* tetragonal copper beryllium gallium selenide (CuBe<sub>2</sub>GaSe<sub>4</sub>) (I-4), element: Be, site: Be2: the Bethe-Salpeter equation for an X-ray absorption spectrum (on r²SCAN's bands) (remark: at one of Be's 2 sites) Be K-edge XANES first-peak cross section (BSE) 7.80 Mb